| crystal | symmetry | case | method | remark | result |
|---|---|---|---|---|---|
| a 6-layer stack of MoS2 in AbA CaC BcB CaC AbA BcB stacking | - | sites lettered from the bottom, anions in capitals | r2SCAN+rVV10 | not checked against measurements | valence band maximum relative to the vacuum above (at Γ) -5.600 eV; share of the valence band maximum on layer 1 from the bottom 1 %; share of the valence band maximum on layer 2 from the bottom 6 %; share of the valence band maximum on layer 3 from the bottom 13 %; share of the valence band maximum on layer 4 from the bottom 29 %; share of the valence band maximum on layer 5 from the bottom 37 % |
| monoclinic hafnium dioxide | P21/c, #14 | substitutional Si on the Hf site paired with substitutional Mg on the Hf site, charge -1, spin 1/2, about C1 symmetry, nucleus: O with 1 O at 2.08 Å and 3 Hf at 2.09 to 2.15 Å, 2.08 Å from the atom with the most spin | DD-PBE0 on HSE06 geometries | this charge is never the stable one | isotropic ¹⁷O hyperfine coupling a -76.5 MHz; axial ¹⁷O hyperfine coupling b (A∥ = a + 2b) -73.0 MHz; quadrupole coupling eQVzz/h of ¹⁷O -5.72 MHz; net spin on the atom (in its Voronoi cell) 0.438 electrons |
| amorphous In-Ga-Zn oxide (In:Ga:Zn = 1:3:6) | - | O atom (bonded to 2 In and 1 Zn at 1.91 to 2.08 Å), defect-free, quenched sample 8 | LAK on r2SCAN geometries | such values missed their lab check; a learned potential made the glass | quadrupole coupling C_Q of ¹⁷O 4.16 MHz |
| amorphous In-Ga oxide (In:Ga = 3:1) | - | In atom (bonded to 6 O; to 5 O without the defect; 2.72 Å from the defect) at interstitial H (charge +1; as a hydroxyl; nearest metals In at 2.7 Å, In at 2.7 Å, In at 2.8 Å, Ga at 3.1 Å and In at 3.5 Å) | LAK on r2SCAN geometries | such values missed their lab check, which had only other elements; a learned potential made the glass | quadrupole coupling C_Q of ¹¹⁵In 180 MHz |
| amorphous gallium-zinc oxide (2:1 Ga:Zn) | - | O atom (bonded to 2 Ga and 2 Zn; 2.66 Å from the defect) at an O vacancy (charge +2; the missing O was bonded to 2 Ga and 2 Zn; nearest metals Ga at 2.1 Å, Ga at 2.3 Å, Zn at 2.4 Å, Zn at 2.7 Å and Ga at 3.6 Å) | r2SCAN meta-GGA | not checked against measurements; a learned potential made the glass; without the cell's charged background, about 0.2 eV higher per unit of positive charge; with the core hole its sign may differ | initial-state O 1s binding-energy shift (relative to its element's mean in the defect-free film) 0.11 eV; initial-state O 1s binding-energy shift (relative to the same atom without the defect) 0.38 eV |
| gas-phase abstraction Ir(acac)3 + CH3 → Ir(CH3C(O)CHC(CH2)O)(acac)2 + CH4 | - | acac: acetylacetonate | PBE0-D3(BJ)//ωB97X-D3(BJ) | the same calculation in ωB97M-V missed its lab check on activation energies | activation enthalpy at 298 K (from separated reactants, doublet path) 21.4 kJ/mol |
| elemental silver (Ag) | Fm-3m, #225 | lanthanum on a silver site at a coherent twin boundary (CTB) on (111) | r2SCAN (VASP) | - | relaxation volume (far from the fault) 14.6 Å³ |
| gallium(III) phosphide (GaP) | F-43m, #216 | knocked-on phosphorus atom, 144-atom simulation box at 0 K, 4 bonded Ga neighbours, knock-on along [1 0.08 0.09] at 55° to the direction towards one of them, Ga atom 4.3 Å forward along the recoil axis and 1.4 Å off it | r2SCAN molecular dynamics | not checked against measurements; from the kinematics of one head-on collision with a free atom | minimum Xe ion energy to give the threshold recoil (for any lasting damage) 24.3 eV; minimum electron energy to give the threshold recoil (for any lasting damage) 180 keV |
| barium titanium oxide (BaTiO3) | P4mm, #99 | tetragonal perovskite, uniaxial tension along [101], other stresses relaxed | r2SCAN meta-GGA | in r2SCAN the structure is unstable, or nearly so, even before it's strained; past the peak, where the crystal may have given way | distance between the Ti-O neighbours that the load stretches most (at 12.8% tensile strain) 3.023 Å |
| (0001)-oriented wurtzite Al0.67Sc0.33N between shorted (110)-oriented molybdenum electrodes | - | 8 cation planes thick, ordered alloy with zigzag chains of the rarer cation, bcc Mo strained to fit the film, abrupt single-domain model, with 1/3 N removed for each outermost cation at its top interface, polarized toward the top interface | LDA on r2SCAN+rVV10 geometries | the same calculation in HSE06 missed its lab check | electron barrier (interface that the polarization points away from) 0.81 eV; electron barrier (interface that the polarization points toward) 0.74 eV; hole barrier (interface that the polarization points away from) 1.96 eV; hole barrier (interface that the polarization points toward) 2.03 eV |
| tetragonal (P42/nmc) Hf0.5Zr0.5O2 with S on 1.56% of the anion sites | - | stress-free, one quasi-random Hf16Zr16O63S cell | DFT-LDA | not checked against measurements | mean optical permittivity 5.45 |
| GaN(000-1) surface with hydrogen adatoms | - | reaction SiH2(g) + H* → SiH3* (insertion in a surface bond) at a surface N atom, 75% H coverage of the top-layer atoms, lateral cell area 1.05 nm² | rev-vdW-DF2//r2SCAN+rVV10 | not checked against measurements; a structure isn't fully relaxed | transition-state energy (relative to the separated reactants) 0.21 eV |